At the r2SCAN level, an O atom (bonded to 2 Ga and 2 Zn; 3.71 Å from the defect) at an O vacancy holding two H (charge +2; as one H on metal and a hydroxyl; the missing O was bonded to 2 Ga and 1 Zn; nearest metals Zn at 1.7 Å, Ga at 1.8 Å, Ga at 3.0 Å, Ga at 3.1 Å and Ga at 3.6 Å) in amorphous Ga-Zn oxide (Ga:Zn = 1:1) (remark: not checked against measurements; a learned potential made the glass; includes a lasting rearrangement of the glass; without the cell's charged background, about 0.2 eV higher per unit of positive charge; with the core hole its sign may differ) shows an initial-state contribution to the O 1s binding energy shift from the average over O atoms in the defect-free film of 0.66 eV and an O 1s binding energy shift without final-state effects, relative to the same atom in the absence of the defect of 0.23 eV.
According to DD-PBE0, chlorine incorporated in place of oxygen in an amorphous oxide of In, Ga and Zn in the atomic ratio 1:3:2 (on O site, pre-defect bond distances 1.82 Å to Ga and 1.99/2.00/2.02 Å to Zn) (remark: a learned potential made the glass; not checked against measurements; one site in one model) has an energy change on filling the oxygen vacancy from ½Cl2 (charge 0 before and +1 after, Fermi level at the conduction band edge, negative if favourable) of -0.84 eV.
According to HSE06, interstitial F atom in the vicinity of the a-Al2O3/a-InGaZn4O7 interface (5.3 Å from interface 1 in a-Al2O3, bonded to 2 Al for q = +1 and to 1 Al for q = -1) (remark: one site in one model; a metastable level; the glass itself may hold the carrier; includes a wider rearrangement of the stack; involves a charge at which the stack's own anions bond to each other; this method missed its lab check; includes rebonding) has a 1D configuration coordinate offset ΔQ, charge states +1/0 of 8.5 amu^½ Å.
According to HSE06 on r²SCAN geometries, an O atom (bonded to 3 In and 1 Ga; 3.99 Å from the defect) at an O vacancy holding two H (charge 0; as two H on metals; the missing O was bonded to 3 Ga; nearest metals Ga at 1.9 Å, Ga at 2.3 Å, Ga at 2.4 Å, Ga at 2.9 Å and Ga at 3.0 Å) in amorphous In-Ga-O with In:Ga = 1:2 (remark: such values missed their lab check; a learned potential made the glass) has a ¹⁷O QCC (C_Q) of 4.66 MHz.
According to rev-vdW-DF2, the Ta_n cluster (n = 4) on silylated α-cristobalite SiO2(101) (OSiMe3 coverage 2.4 nm⁻², OH coverage 2.4 nm⁻²) (non-reacted adsorption configuration) (remark: the same calculation in r2SCAN+rVV10 missed its lab check; may include a change of the surface itself; an atom lies within the surface; the two forms lie at unlike depths, so it's no preference of shape; rests on an intact structure that is metastable against reacting with the surface; the flat form isn't level) has a flat-lying to heaped or upright conversion energy of -0.83 eV.
At the r2SCAN level, the recoil ejection of HfF4 from the surface of rearranged form of amorphous HfO2 with F, then modified (O replaced by 2 F: 2.5 per nm²) (kick along the outward normal to the group HfF4 as a whole with ligands that it shared with its neighbours, which has 1 Hf-F, 1 Hf-O and 3 F-Hf bonds to the surface and whose Hf lies 1.86 Å below the highest atom, 1.19 nm² cell at 0 K) (remark: a learned potential made the glass) shows an avg. Bader charge (bonded F neighbors, pre-kick) of -0.79 e, an avg. Bader charge (bonded Hf neighbors, pre-kick) of 2.74 e and an avg. Bader charge (bonded O neighbors, pre-kick) of -1.23 e.
According to r²SCAN on HSE06 geometries, a pair made of a substitutional Li impurity at the Zn site and interstitial F in monoclinic Ga1 In1 O4 Zn1 in P2/m, No. 10 (Ga and Zn ordered in rows, charge -1, spin 1/2, about C1 symmetry, nucleus: Ga with 1 F at 1.87 Å and 5 O at 1.90 to 2.14 Å, 2.14 Å from the atom with the most spin) (remark: the isotropic part lacks core polarization; in a test radical the isotropic part was over 25% off the all-electron value) has a ⁶⁹Ga isotropic hyperfine coupling of -42.4 MHz and a dipolar hyperfine coupling T(⁶⁹Ga) (A∥ = A_iso + 2T) of 0.65 MHz.
According to r2SCAN, vacancy-mediated migration of Pt in cubic Al1 Sc1 in Pm-3m, No. 221 (Al-substitutional, in a pair with V_Al, rich limits at Δμi = 0 or zero vacancy formation energy, whichever is reached first, without other compounds) (remark: this method missed its lab check; the whole cell distorts, so it may depend on the cell's size; an upper bound; diffusion in real samples may be far faster) has an activation energy of diffusion with equilibrium vacancies, Sc-rich of 2.91 eV and an activation energy of diffusion with equilibrium vacancies, Al-rich of 3.90 eV.
At the r2SCAN level, a Zn atom (bonded to 3 O; to 4 O without the defect; 2.37 Å from the defect) at an O vacancy (charge +2; the missing O was bonded to 1 Ga and 3 Zn; nearest metals Ga at 2.1 Å, Zn at 2.4 Å, Zn at 2.4 Å, Zn at 2.6 Å and Zn at 3.3 Å) in amorphous Ga-Zn oxide (Ga:Zn = 1:2) (remark: such values missed their lab check; a learned potential made the glass; includes a lasting rearrangement of the glass) shows a ⁶⁷Zn quadrupole coupling constant (C_Q) of 59.7 MHz and a η (EFG) of 0.47.
According to HISS, a substitutional Ni impurity at the Y site in C-type Y2O3 (yttrium site having 6 oxygen neighbours, mean distance 2.28 Å, excess of spin-up over spin-down worth 1 μB at charge +2 and 0 μB at charge +1, charge +2 relaxed to a metastable form) (remark: the same atoms are lower as another defect) has a mass-weighted lattice relaxation ΔQ between the +2 and +1 charge states of 2.86 amu^½ Å and a maximum displacement of any atom between the q = +2 and q = +1 geometries of 0.21 angstrom.
At the RPBE//rev-vdW-DF2 level, cyclopentadiene dehydrogenation (CpH* → (Cp)* + H*) on Rh(100) (remark: not checked against measurements) shows a ΔEr (each adsorbed species calculated separately) of -0.64 eV.
According to HSE06 on r²SCAN geometries, a Ga atom (bonded to 4 O at 1.85 to 1.95 Å) in amorphous oxide with a metal composition of In:Ga:Zn = 2:3:1 (defect-free, melt-quenched sample 7) (remark: such values missed their lab check; a learned potential made the glass) has a nuclear quadrupole coupling constant C_Q of ⁷¹Ga of -26.3 MHz.
At the rev-vdW-DF2 level, an ordered monolayer of the sulfonic acid C6H6O3S (R-SO3H → RSO3* + ½ H2, R = phenyl) on bare Ni(111) (3.21 molecules per nm², 1 per cell) shows an average number of bonds anchoring the adsorbate to the surface of 2 per molecule and a mean bond length between adsorbate O and surface Ni of 1.96 angstrom.
At the ωB97M-V//ωB97X-D3(BJ) level, the gas-phase dissociation TeH(NEt2)⁻ (in loosely held pieces) → Te(NEt2)⁻ + H (remark: not checked against measurements) shows an energy of dissociation at 0 K of 1.58 eV.
At the optB86b-vdW on r²SCAN geometries level, vacancy-mediated migration of Hf in cubic C1 Ti1 in Fm-3m, No. 225 (on the Ti sublattice, in a pair with one Ti vacancy) (remark: the same calculation in r2SCAN missed its lab check; a lower path may be missing) shows an Ea for diffusion at constant cv of 5.75 eV.
According to r²SCAN+rVV10//rev-vdW-DF2, CCHCHCHCHC* → CCHCHCHCC* + H* on Pt(111) (remark: the same calculation in rev-vdW-DF2 missed its lab check) has a forward activation barrier from the adsorbed reactant of 1.24 eV.
According to HSE06 on r²SCAN geometries, an O atom (bonded to 4 In; 2.88 Å from the defect) at an O vacancy (charge +2; the missing O was bonded to 2 In and 2 Zn; nearest metals Zn at 2.2 Å, In at 2.3 Å, In at 2.5 Å, Zn at 2.5 Å and In at 3.4 Å) in amorphous oxide with a metal composition of In:Ga:Zn = 10:1:1 (remark: such values missed their lab check; a learned potential made the glass) has a ¹⁷O QCC (C_Q) of 2.46 MHz.
According to HSE06 ΔSCF on r²SCAN+rVV10 geometries, an O atom (bonded to Mo, and to Zn of the surface) of intact adsorbed MoO2Cl2 on bare wurtzite ZnO(10-10) surface (surface concentration Γ = 0.75 nm⁻²) (remark: its lab check passed, but had no case like this; partly dissociated, with a bond stretched by over 18%; at best metastable, as a reacted form is lower; less sure, as electrons probably drifted into a level that the hole pulls down) has an O 1s core-level binding energy (CLBE, from the surface's pre-adsorption vacuum level, aligned to one measured peak) of 536.48 eV and an oxygen 1s core-electron binding energy shift (ΔCEBE) from the same level in the substrate of 1.11 eV.
At the DD-PBE0 on HSE06 geometries level, Cr on Si's site in zinc-blende SiGe in F-43m (an ordered alloy, charge -1, spin 3/2, about C3v symmetry, nucleus: Cr with 4 Ge at 2.45 to 2.46 Å, part of the defect and with the most spin) (remark: not checked against measurements; may be spin-contaminated) shows a ⁵³Cr quadrupolar coupling constant CQ of 30.1 MHz.
According to r²SCAN+rVV10, polar orthorhombic HfO2 (space group Pca2_1) with 3.12% of the cations replaced by La and 3.12% by P (zero stress, one Hf30LaPO64 special quasirandom structure (SQS)) has a cell volume divided by the number of cation sites of 33.59 Å^3 and a d_polar, anion average, referenced to fluorite sites of 0.257 angstrom.
At the PBE0-D3(BJ)/SMD//B3LYP-D4 level, aqueous OH⁻-induced cleavage of Si-C in the low-k film cluster SiF3-CH=CH2 (as made or after a plasma) (explicit solvation by 3 further H2O, 1 mol dm⁻³ etchant, by an associative mechanism) (remark: this method missed its lab check; the change with temperature is unreliable) shows a log10 of the Eyring rate constant per bond (s⁻¹) at 80 °C and 1 M etchant of -5.8.
According to rev-vdW-DF2, an ordered monolayer of the thiol C18H38S (R-SH → RS* + ½ H2, R = octadecyl) on Al(111) (clean surface) (4.84 molecules/nm², 1 per cell) has a total number of gauche linkages in the tails of 0 per cell, an average number of bonds anchoring the adsorbate to the surface of 2 per molecule and a mean bond length between adsorbate S and surface Al of 2.45 angstrom.
At the RPBE//rev-vdW-DF2 level, N2H4(ad) → 2 NH2(ad) on Ir(111) (PF3 precoverage: 2.9 nm⁻²) (surface cell area 1.03 nm²) (remark: the barrier may be too low, as DFT didn't follow the whole path) shows a forward activation barrier from the adsorbed reactant of 0.32 eV, a reverse activation barrier from the separately adsorbed products of 1.23 eV and a ΔΔE_TS (covered − clean, each vs. gas phase) of 0.10 eV.
According to HSE06 + one-dimensional multiphonon theory, Al on Si's site next to a vacancy of N in β-Si3N4 in P63/m (on the N site with 3 Si neighbours at a mean 1.74 Å, net spin 1 μB at charge -1 and 0 μB at charge -2) (remark: the pair isn't bound at some charges; other routes probably dominate; such values missed their lab check badly, and real capture can be far faster) has a direct NMP electron capture cross section, 300 K, charge state -1 of 4e-22 cm², a direct NMP electron capture cross section, 150 K, charge state -1 of 3.5e-23 cm², a direct NMP electron capture cross section, 450 K, charge state -1 of 1.8e-21 cm², an electron capture coefficient Cn at room temperature by direct multiphonon capture, initial charge state -1 of 5.5e-15 cm³/s and a local Arrhenius activation energy of the electron-capture cross-section σn at about 300 K, trap charge -1 before capture of 0.09 eV.
According to HISS, a substitutional Ta impurity at the Cd site in cubic CdTe (net spin moment: 0 μB for charge +3, 1 μB for charge +2) has a mass-weighted lattice relaxation ΔQ between the +3 and +2 charge states of 3.92 amu^½ Å and a maximum displacement of any atom between the q = +3 and q = +2 geometries of 0.10 angstrom.
According to r2SCAN, an O atom (bonded to 4 In; 2.86 Å from the defect) at interstitial H (charge -1; as H on metal; nearest metals In at 1.8 Å, In at 2.1 Å, In at 2.8 Å, In at 2.9 Å and In at 3.5 Å) in amorphous In-Ga-O with In:Ga = 3:1 (remark: not checked against measurements; a learned potential made the glass; usually not the lowest form at this charge; without the cell's charged background, about 0.2 eV higher per unit of positive charge; with the core hole its sign may differ) has an initial-state contribution to the O 1s binding energy shift from the average over O atoms in the defect-free film of 0.52 eV and an O 1s binding energy shift without final-state effects, relative to the same atom in the absence of the defect of 0.05 eV.
At the RPBE ΔSCF on r²SCAN+rVV10 geometries level, a C atom (bonded to 3 H and Al; one of 3 alike) of intact adsorbed AlMe3 on TiN(111), with a full layer of NH in the places of the next N (coverage 1.08 per nm²) (remark: its lab check passed, but had no case like this; an idealized termination; the hole is probably overscreened in this small cell) shows an EB(C 1s) (EF = 0, calibrated to one experimental line) of 283.74 eV.
At the PBEsol with a finer k-mesh on r²SCAN+rVV10 geometries level, a RuAl/Hf0.5Zr0.5O2/RuAl capacitor (polar Pca2_1 (001) film, (110) electrodes, short-circuited) (8 cation planes thick, ordered alloy, CsCl-type RuAl strained to fit the film, abrupt single-domain model, polarization counted from cubic fluorite, with 1/2 O removed and 1/2 F added for each outermost cation at its top interface, at the top electrode) (remark: the same calculation in r2SCAN+rVV10 missed its lab check; includes any change in the interface's bonding) shows a change in the interfacial barrier EC − EF on ferroelectric switching (P away from minus toward the electrode) of -0.66 eV.
According to transition-state theory on r²SCAN on r²SCAN+rVV10 geometries, one HCl molecule in TiSi2O6 in non-crystalline form (remark: not checked against measurements; a learned potential made the glass; for the intact gas, which may also react with the glass; uncertain by an order of magnitude or more; a real film may be far more permeable; in some cells counted from a lower form of the glass) has a decadic logarithm of the gas permeability coefficient in mol/(m s Pa), low-concentration limit, 200 °C, median of 5 model cells of -34.2, a decadic logarithm of the gas permeability coefficient in mol/(m s Pa), low-concentration limit, 400 °C, median of 5 model cells of -28.5 and a decadic logarithm of the gas permeability coefficient in mol/(m s Pa), low-concentration limit, 900 °C, median of 5 model cells of -22.8.
At the HSE06 at r²SCAN's lattice level, Si on Al's site next to Y on Al's site in wurtzite AlN in P63mc (charge 0, C1 symmetry, atom: the defect's Si, with 4 N as neighbours) shows an Einstein frequency along the stiffest axis (all other atoms fixed) of 565 cm⁻¹.
At the HSE06 on r²SCAN geometries level, an extra Tl atom in fluorosilicate glass (SiOF) with 7% F (mean over cells' lowest sites) (remark: not checked against measurements; the glass is a bond-switching model) shows an ε(0/+) − Ev of 6.30 eV.
At the r²SCAN+rVV10 level, a neutral Ge atom on C's site in diamond(001)-2×1-H (1.01 nm² surface cell) shows a ⟨d(Ge–host)⟩ for the bonds of Ge in the top atomic layer of 1.93 angstrom, an average Ge–host bond length for Ge in the second atomic layer of 1.86 angstrom, a mean Ge–host bond length in the third atomic layer (between the dimer rows) of 1.81 angstrom, a mean Ge–host bond length in the fourth atomic layer (between the dimer rows) of 1.80 angstrom, a d̄(Ge–host), fourth layer, under-row site of 1.75 angstrom and a mean Ge-host bond distance (Ge in the 6th atomic layer) of 1.77 angstrom.